Q: What does r²SCAN (on a learned potential's structures, which DFT didn't relax again where its forces were small, with any size correction from that potential's own relaxations) give for monoclinic Gd2O3 [C2/m] (remark: here with no correction for the supercell's size)?
A: The migration energy for vacancy-mediated O diffusion along the most favorable pathway is 0.37 eV.

Task: estimate the r²SCAN (on a learned potential's structures, which DFT didn't relax again where its forces were small, with any size correction from that potential's own relaxations) result for monoclinic Ga2Sr3O6 [#14] (ion: O, by: vacancy, directions: 1).
Answer: migration energy for vacancy-mediated O diffusion along the most favorable pathway 0.09 eV

Q: What does r²SCAN (on a learned potential's structures, which DFT didn't relax again where its forces were small, with any size correction from that potential's own relaxations) give for orthorhombic NiLa4LiO8 [#65] (remark: here with no correction for the supercell's size)?
A: The migration energy for vacancy-mediated O diffusion along the most favorable pathway is 0.94 eV.

Task: estimate the r²SCAN+U+rVV10 (on a learned potential's structures, which DFT didn't relax again where its forces were small, with any size correction from that potential's own relaxations) result for inverse spinel diiron nickel tetraoxide [#74] (remark: here with no correction for the supercell's size).
Answer: migration energy for vacancy-mediated O diffusion along the most favorable pathway 0.91 eV

Q: What does r²SCAN (on a learned potential's structures, which DFT didn't relax again where its forces were small, with any size correction from that potential's own relaxations) give for PbSb2O6-type manganese(II) antimonate (remark: here with no correction for the supercell's size)?
A: The migration energy for vacancy-mediated O diffusion along the most favorable pathway is 1.33 eV.

Task: estimate the r²SCAN (on a learned potential's structures, which DFT didn't relax again where its forces were small, with any size correction from that potential's own relaxations) result for BiInO4 [P2/c] (ion: O, by: vacancy, directions: 1).
Answer: migration energy for vacancy-mediated O diffusion along the most favorable pathway 0.99 eV

Task: estimate the r²SCAN (on a learned potential's structures, which DFT didn't relax again where its forces were small, with any size correction from that potential's own relaxations) result for Ga4SnO7 [Pmn21].
Answer: migration energy for vacancy-mediated O diffusion along the most favorable pathway 1.04 eV

Q: What does r²SCAN (on a learned potential's structures, which DFT didn't relax again where its forces were small, with any size correction from that potential's own relaxations) give for tetragonal potassium tellurate(VI) (K2TeO4) [#139]?
A: The migration energy for vacancy-mediated O diffusion along the most favorable pathway is 0.14 eV.

Task: estimate the r²SCAN (on a learned potential's structures, which DFT didn't relax again where its forces were small, with any size correction from that potential's own relaxations) result for trigonal V2Sc4O9 [#165].
Answer: migration energy for vacancy-mediated O diffusion along the most favorable pathway 0.82 eV

Q: What does r²SCAN+U (on a learned potential's structures, which DFT didn't relax again where its forces were small, with any size correction from that potential's own relaxations) give for tetragonal cupric chromite [#141]?
A: The migration energy for vacancy-mediated O diffusion along the most favorable pathway is 1.42 eV.

Task: estimate the r²SCAN+U (on a learned potential's structures, which DFT didn't relax again where its forces were small, with any size correction from that potential's own relaxations) result for double perovskite tricalcium tungstate.
Answer: migration energy for vacancy-mediated O diffusion along the most favorable pathway 1.10 eV

Q: What does r²SCAN+U (on a learned potential's structures, which DFT didn't relax again where its forces were small, with any size correction from that potential's own relaxations) give for inverse spinel copper(II) gallate [#74]?
A: The migration energy for vacancy-mediated O diffusion along the most favorable pathway is 0.94 eV.